Crystal; Case; Method; Remark; Result
MoSi2(112) surface reaction SiI4* → SiI3* + I* (tetragonal structure, Si-terminated slab, 7.3 at./nm² of preadsorbed Si); slab area 1.24 × 10⁻¹⁴ cm² per cell; harmonic transition-state theory on rev-vdW-DF2; "this method missed its lab check on clean surfaces' barriers; the surface itself rearranges; the layer rearranges into a lower form than its reference; the search may have missed a lower arrangement of the layer"; log10 of the reverse reaction rate per site in s⁻¹ at unit coverages and 300 °C -1.3
surface reaction Al(CH3)3Cl* + RuCl(CO)3* ⟶ Ru(CH3)Cl(CO)3* + Al(CH3)2Cl* on the Al-terminated RuAl(100) slab; -; harmonic transition-state theory on rev-vdW-DF2; this method missed its lab check on barriers; log10 of the reverse reaction rate per site in s⁻¹ at unit coverages and 300 °C 8.3
CH3C(CH3)NC* → CH3C(CH2)NC* + H* on Ni/Si-terminated NiSi(111); -; harmonic transition-state theory on r2SCAN+rVV10//rev-vdW-DF2; "the same calculation in rev-vdW-DF2 missed its lab check on barriers; the surface itself rearranges"; log10 of the reverse reaction rate per site in s⁻¹ at unit coverages and 300 °C -3.5
dissociation of adsorbed SiH into H* and Si* on Mo(110) at a Si precoverage of 14.3 nm⁻²; slab area 1.12 × 10⁻¹⁴ cm² per cell; harmonic transition-state theory on RPBE//rev-vdW-DF2; "the surface itself rearranges; the layer rearranges into a higher form than its reference, and a lower one may exist"; log10 of the reverse reaction rate per site in s⁻¹ at unit coverages and 300 °C 7.9
the reaction HCl* → Cl* + H* on Al-terminated Al3Ta(110); -; harmonic transition-state theory on r2SCAN+rVV10//rev-vdW-DF2; "the same calculation in rev-vdW-DF2 missed its lab check on barriers; a lower minimum than the products' lies just after the saddle"; log10 of the reverse reaction rate per site in s⁻¹ at unit coverages and 300 °C 1.1
Si2Cl6* ⟶ SiCl2SiCl3* + Cl* at the Ni-terminated (100) facet of δ-phase Ni2Si (lattice constants b < a < c); -; harmonic transition-state theory on r2SCAN+rVV10//rev-vdW-DF2; "the same calculation in rev-vdW-DF2 missed its lab check on barriers; a pose with a barely broken bond is lower; the saddle is mainly another motion than the bond's breaking"; log10 of the reverse reaction rate per site in s⁻¹ at unit coverages and 300 °C -5.4
breakup of surface-bound CH2C(O)CHCC into an adsorbed CH2CCHCC fragment and one oxygen adatom on the scandium/silicon-terminated (010) face of ScSi (c the shortest axis, b the longest); -; harmonic transition-state theory on optB88-vdW//rev-vdW-DF2; "the same calculation in rev-vdW-DF2 missed its lab check on barriers; the program warned about an electronic state"; log10 of the reverse reaction rate per site in s⁻¹ at unit coverages and 300 °C -0.2
the reaction NO* → N* + O* on Si-terminated ZrSi2(021) (axes c < a < b); -; harmonic transition-state theory on RPBE//rev-vdW-DF2; no saddle was found on the path; log10 of the reverse reaction rate per site in s⁻¹ at unit coverages and 300 °C -16.5
reaction Ru(C2H4)Cp(CO)2* → RuCp(CO)2* + C2H4* on Ru(10-11); -; harmonic transition-state theory on rev-vdW-DF2; "this method missed its lab check on barriers; DFT didn't follow the whole path"; log10 of the reverse reaction rate per site in s⁻¹ at unit coverages and 300 °C 7.9
CH2NH* dissociation into CHNH* and H* on the Si-terminated C49-TiSi2(021) surface (a < c < b); -; harmonic transition-state theory on r2SCAN+rVV10//rev-vdW-DF2; the same calculation in rev-vdW-DF2 missed its lab check on barriers; "log10 of the reverse reaction rate per site in s⁻¹ at unit coverages and 300 °C 6.6; reactive sticking coefficient at 300 °C (log10) 0.0"
cyclo[C(CH3)(SiCl)CHCHCHCH](ad) → CH3C5H4(ad) + SiCl(ad) on PtSi(011) (Si-terminated, axes b < a < c); -; harmonic transition-state theory on r2SCAN+rVV10//rev-vdW-DF2; "the same calculation in rev-vdW-DF2 missed its lab check on barriers; no saddle, as the path falls straight to the products"; log10 of the reverse reaction rate per site in s⁻¹ at unit coverages and 300 °C 5.6
CH2OH* → HCHO* + H* on the Si-terminated TaSi2(10-12) surface; -; harmonic transition-state theory on RPBE//rev-vdW-DF2; the surface itself rearranges; log10 of the reverse reaction rate per site in s⁻¹ at unit coverages and 300 °C 2.6